First-principles data

MgAl6O10 [No. 8] by r2SCAN => static dielectric constant 8.4; vs experimental value: Mg0.4Al2.4O4 (alloy, spinel, Fd-3m): static permittivity = 7.5 (ceramic, at microwave frequency)